1. W3Ag (111) (space group Pm-3m), 4.6 Å film: GGA-PBEsol DOS within ~0.2 eV of EF 1.376 states/eV per atom
2. Ga2PAs (11-20) (space group P3m1), 7.9 Å film: GGA-PBEsol (remark: doubtful: it includes the strain energy of another functional's geometry) surface energy 0.65 J m⁻²
3. Cu4BiAs2PS4 (space group Pm): GGA-PBEsol formation energy per atom -0.17 eV/atom
4. Cu2InAlO4 (11-20) (space group P-3m1), 6.2 Å film: GGA-PBE EA 4.27 eV
5. Ga2AlInO6 (space group Cm): GGA-PBEsol highest Gamma-point phonon wavenumber of the calculated cell 766.3 1/cm, energy relative to the composition-weighted average of GaAlO3 and GaInO3 in their Cm forms -17.14 meV/atom
6. In2GaAsSb2 (space group Pm), neutral In-on-As antisite (next to 2 Ga and 2 In), 24-atom cell, from the pure elements: PET-OMat-S+D3(BJ) (machine-learned potential) formation enthalpy 1.39 eV
7. w-BN (space group P63mc), (11-20) surface, 3.8 Å film: HSE06@PBE EA 3.52 eV; vs experiment: BN (cubic, F-43m): electron affinity = -0.3 eV
8. MoGeSi (space group I4mm), tungsten incorporated on the molybdenum sublattice, 1 in 9: GGA-PBE DOS within ~0.4 eV of EF 0.195 states/eV per atom
9. InAuNiSn (11-20) (space group P3m1), 4.1 Å film: GGA-PBEsol surface energy 1.05 J m⁻²
10. GaAlPSb (space group R3m), (11-20) surface, 4.1 Å film: HSE06@PBE calculated direct band gap 2.316 eV
11. ScInGaN3 (11-20) (space group P3m1), 9.5 Å film: GGA-PBEsol (remark: doubtful: the gap is so narrow that the bands may be crossed or inverted) calculated direct band gap 0.134 eV
12. Ti3Sn (111) (space group Pm-3m), 7.2 Å film: GGA-PBE DOS within ~0.2 eV of EF 1.711 states/eV per atom
13. ZrTiN2 (space group R-3m), (11-20) surface, 9.3 Å film: GGA-PBEsol E_vac − EF 2.79 eV
14. zircon-type ZrSiO4 (110), 9.4 Å film: r2SCAN meta-GGA EA 3.42 eV
15. gamma-Ta5Si3: GGA-PBE DOS within ~0.4 eV of EF 0.616 states/eV per atom
16. Sc2AlGaN4 (space group Cm): GGA-PBEsol hole effective mass mh* harmonically averaged over directions 0.420 m_e